Within r2SCAN meta-GGA, (0001) cleavage of hexagonal carborundum in No. 186 (wurtzite, cleavage between layers spaced by 1.90 Å, complementary Si- and C-terminated faces) (remark: may depend on the slab's thickness; on a k-mesh that may miss the band edges) is found to have a calculated band gap (rigidly separated, far apart) of 0.00 eV. cubic magnesium aluminium oxide in No. 227 (spinel-type structure, shear on the (111) plane in the [11-2] direction, remaining stresses relaxed to zero) was studied in r2SCAN meta-GGA (remark: on a k-mesh that may miss the band edges; past the first instability in r2SCAN), where its calculated band gap (at 35% shear strain) equals 5.60 eV, its calculated band gap (at 38.5% shear strain) equals 5.43 eV, its calculated band gap (at 42% shear strain) equals 5.23 eV, its calculated band gap (at 45.5% shear strain) equals 5.01 eV, its calculated band gap (at 49% shear strain) equals 4.73 eV and its calculated band gap (at 50.7% shear strain) equals 4.54 eV. TiO2 in I41/amd (anatase structure, in tension along [100], other stresses relaxed) was studied in HSE06 on r2SCAN geometries (remark: past the first instability in r2SCAN; on a coarse k-mesh that may miss the band edges), where its band gap (at r2SCAN's highest stress) equals 3.85 eV. An ordered substitutional alloy with Mn occupying 1/8 of the Ga sites in gallium monoarsenide in No. 216 (neutral Ga7MnAs8 supercell, space group F-43m, (111)[11-2] shear, all other stress components relaxed) was studied in HSE06 on r2SCAN geometries (remark: on a coarse k-mesh that may miss the band edges), where its band gap (from the highest filled to the lowest empty level, so zero if the guest adds carriers, at r2SCAN's highest stress) equals 0.00 eV. orthorhombic hafnium(IV) oxide in No. 29 (polar orthorhombic, axes b < c < a, shear on the (110) plane along [001], other stress components relaxed) was studied in r2SCAN meta-GGA (remark: on a coarse k-mesh that may miss the band edges), where its band gap (at r2SCAN's highest stress) equals 4.86 eV. the Σ67 (337)[1-10] symmetric tilt grain boundary in rock-salt MgO was studied in HSE06 hybrid DFT (remark: from thin grains and few k-points, so it can be tenths of an eV off; the two grains' band edges are offset, which narrows the gap), where its calculated band gap equals 4.74 eV, its highest occupied level relative to the bulk valence band maximum equals 0.15 eV and its lowest empty level relative to the bulk conduction band minimum equals -1.35 eV. Within HSE06 on r2SCAN+rVV10 geometries, MoS2 in P63/mmc (2H polytype, in tension along [10-10], other stresses relaxed) (remark: on a coarse k-mesh that may miss the band edges) is found to have a band gap (at r2SCAN+rVV10's highest stress) of 0.80 eV. Within HSE06 on r2SCAN geometries, GaSb in F-43m (in shear on (111) along [1-10], other stresses relaxed) (remark: on a coarse k-mesh that may miss the band edges) is found to have a band gap (at r2SCAN's highest stress) of 0.00 eV.